First-principles data

Sc2S3 in #12 was studied in HSE06 hybrid DFT, where its lowest zone-centre optic mode frequency (negative when imaginary) equals 127.9 cm^-1. TaNb3As2P2 in #8 ((001) in-plane biaxial strain of -3.6%, no out-of-plane cell relaxation) was studied in r2SCAN meta-GGA, where its lowest zone-centre optic mode frequency (negative when imaginary) equals 145.1 cm^-1. SnO in Pmn21 (+2.4% shear strain between [100] and [001]) was studied in r2SCAN+rVV10, where its lowest zone-centre optic mode frequency (negative when imaginary) equals 103.0 cm^-1. Cu2Ga2Te3S in #5 was studied in DFT (PBEsol), where its lowest zone-centre optic mode frequency (negative when imaginary) equals 59.65 cm^-1. Mg2Hg2SSe3 in #156 (-1% (10-10) biaxial strain) was studied in DFT (PBEsol), where its lowest zone-centre optic mode frequency (negative when imaginary) equals 18.59 cm^-1. Sr3La2O6 in #139 was studied in r2SCAN meta-GGA, where its lowest zone-centre optic mode frequency (negative when imaginary) equals -141.7 cm^-1, its relative permittivity εr (electronic contribution, averaged over directions) equals 3.771, its static refractive index n(0) averaged over directions equals 1.942 and its signed birefringence (nε − nω) equals 0.010. Li2Pb2Se3 in C2/m was studied in DFT (PBEsol), where its lowest zone-centre optic mode frequency (negative when imaginary) equals 47.95 cm^-1. Within HSE06 hybrid DFT, Cu3SbS4 in #215 is found to have a lowest zone-centre optic mode frequency (negative when imaginary) of 65.97 cm^-1. AgNCO in #63 (+2% (100) biaxial strain) was studied in rVV10, where its lowest zone-centre optic mode frequency (negative when imaginary) equals 30.82 cm^-1. Within DFT (PBEsol), CaF2 in #225 ([110], [001] shear strain component = +1.12%) is found to have a lowest zone-centre optic mode frequency (negative when imaginary) of 243.6 cm^-1, a relative permittivity εr (electronic contribution, averaged over directions) of 2.324 and a static refractive index n(0) averaged over directions of 1.524. When unstrained CaF2 (fluorite, Fm-3m) is measured, the electronic permittivity is 2.045 and the refractive index is 1.4339 (at 589 nm). Within PET-OMat-S (machine-learned potential), Ca2InNi2 in #71 is found to have a lowest zone-centre optic mode frequency (negative when imaginary) of 104.0 cm^-1. Within DFT (PBEsol), L12 NiPt3 in Pm-3m is found to have a lowest zone-centre optic mode frequency (negative when imaginary) of 123.2 cm^-1. Within PET-OMAD-S (machine-learned potential), Mg4O3F2 in #12 is found to have a lowest zone-centre optic mode frequency (negative when imaginary) of 191.9 cm^-1, an isotropic average of the lattice thermal conductivity tensor at 300 K of 11.26 W/(m·K) and an average κL at 300 K (isotopically pure) of 11.49 W/(m·K). Within DFT (PBEsol), Cs2K2Mg4SbAs3 in #107 (+1.5% (001) biaxial strain) is found to have a lowest zone-centre optic mode frequency (negative when imaginary) of 50.45 cm^-1. Within DFT (PBEsol), NiTe in #160 is found to have a lowest zone-centre optic mode frequency (negative when imaginary) of 101.5 cm^-1. Within MACE-MPA-0 (machine-learned potential), Sr2Pd3In in #166 is found to have a lowest zone-centre optic mode frequency (negative when imaginary) of 56.23 cm^-1.